First-principles data

With revTPSS, we obtain for NbTi3Si4 in No. 47 (+2.4% biaxial strain in the (001) plane) a density of states within about 0.2 eV of the Fermi energy of 0.608 states/eV per atom. Calculations on SnMoTe4 in No. 187 with LAK yield a density of states within about 0.2 eV of the Fermi energy of 0.341 states/eV per atom. With PBE, we obtain for TiTaCr2N4 in No. 10 (at 2.5 GPa) a density of states within about 0.2 eV of the Fermi energy of 0.391 states/eV per atom, an electron spin polarization in an energy window around E_F of -24.94 % and a maximum atom-resolved spin moment of 2.149 μ_B. With r²SCAN, we obtain for Nb2CSi in No. 166 (at 15 GPa) a density of states within about 0.2 eV of the Fermi energy of 0.524 states/eV per atom and an average v_F of 4.577 10⁵ m/s. Calculations on AuZn2 in I4/mmm (+2.25% uniaxial strain along [110]) with revPBE yield a density of states within about 0.2 eV of the Fermi energy of 0.267 states/eV per atom and an average v_F of 11.92 10⁵ m/s. With r²SCAN, we obtain for In3Ga in Cmmm (-4.5% biaxial strain in the (100) plane) a density of states within about 0.2 eV of the Fermi energy of 0.435 states/eV per atom, an average v_F of 11.48 10⁵ m/s and an average in-plane stress (σ_xx + σ_yy)/2 (tensile > 0) of -1.053 GPa. With LDA, we obtain for Nb in Im-3m a density of states within about 0.2 eV of the Fermi energy of 1.474 states/eV per atom and an average v_F of 5.739 10⁵ m/s. Calculations on ordered Hf0.5Zr0.5 in No. 187 with LAK yield a density of states within about 0.2 eV of the Fermi energy of 0.626 states/eV per atom and an average v_F of 4.395 10⁵ m/s. Calculations on ordered Ge0.125Si0.875 in No. 146 (-4.5% biaxial strain in the (0001) plane) with PBEsol yield a density of states within about 0.2 eV of the Fermi energy of 0.177 states/eV per atom, an E_strain of 44.87 meV/atom and an average in-plane stress (σ_xx + σ_yy)/2 (tensile > 0) of -8.846 GPa. Calculations on MnFePd3Ni3 in No. 10 with revTPSS yield a density of states within about 0.2 eV of the Fermi energy of 0.635 states/eV per atom, an electron spin polarization in an energy window around E_F of -47.89 % and a maximum atom-resolved spin moment of 3.606 μ_B. With PBE, we obtain for TaIrSi2 in Pmn21 a density of states within about 0.2 eV of the Fermi energy of 0.400 states/eV per atom. Calculations on La2Ag4CaCd in No. 123 with PBEsol yield a density of states within about 0.2 eV of the Fermi energy of 0.736 states/eV per atom. Calculations on Mn3FeSi4 in R3 with PBEsol yield a density of states within about 0.2 eV of the Fermi energy of 0.762 states/eV per atom, an electron spin polarization in an energy window around E_F of -39.62 % and a maximum atom-resolved spin moment of 0.801 μ_B. Calculations on ordered Hf0.25Zr0.5Ti0.25Si in No. 6 with PBE yield a density of states within about 0.2 eV of the Fermi energy of 0.282 states/eV per atom. With PBE, we obtain for ordered Hf0.5Zr0.25Ti0.25N in No. 25 (+2% biaxial strain in the (001) plane) a density of states within about 0.2 eV of the Fermi energy of 0.377 states/eV per atom, an E_strain of 13.68 meV/atom and an average in-plane stress (σ_xx + σ_yy)/2 (tensile > 0) of 9.582 GPa. Calculations on rhombohedral double perovskite Ba2LaIrO6 with PW91 yield a density of states within about 0.2 eV of the Fermi energy of 0.380 states/eV per atom, an electron spin polarization in an energy window around E_F of -90.02 % and a maximum atom-resolved spin moment of 1.013 μ_B. With PBEsol, we obtain for ZrNb2MoN4 in No. 8 (+3% biaxial strain in the (100) plane) a density of states within about 0.2 eV of the Fermi energy of 0.300 states/eV per atom. Calculations on ordered SnSi1.5Ge0.5C2 in No. 160 (+1% biaxial strain in the (0001) plane) with PBEsol yield a density of states within about 0.2 eV of the Fermi energy of 0.099 states/eV per atom, an E_strain of 2.669 meV/atom and an average in-plane stress (σ_xx + σ_yy)/2 (tensile > 0) of 2.999 GPa. Calculations on rock-salt VC in No. 225 with LDA yield a density of states within about 0.2 eV of the Fermi energy of 0.550 states/eV per atom and an average v_F of 4.750 10⁵ m/s. Calculations on ZrNbO4 in No. 115 (-0.75% biaxial strain in the (001) plane) with revTPSS (remark: doubtful: the average over energy may be far from the value at the Fermi level itself, and can even change the other way) yield a density of states within about 0.2 eV of the Fermi energy of 0.635 states/eV per atom. With LDA, we obtain for NbWCN in No. 25 (-3% biaxial strain in the (010) plane) a density of states within about 0.2 eV of the Fermi energy of 0.120 states/eV per atom. Calculations on Ti2TaVSi4 in No. 25 with r²SCAN yield a density of states within about 0.2 eV of the Fermi energy of 0.475 states/eV per atom. Calculations on TaCr3VN5 in Cm (+3.6% uniaxial strain along [010], other dimensions held) with PBEsol yield a density of states within about 0.2 eV of the Fermi energy of 0.746 states/eV per atom, an E_strain of 20.81 meV/atom and a uniaxial stress (+ tensile, − compressive) of 20.86 GPa. With PW91, we obtain for NaGdGa6 in No. 123 a density of states within about 0.2 eV of the Fermi energy of 0.514 states/eV per atom, an electron spin polarization in an energy window around E_F of -6.46 % and a maximum atom-resolved spin moment of 6.976 μ_B.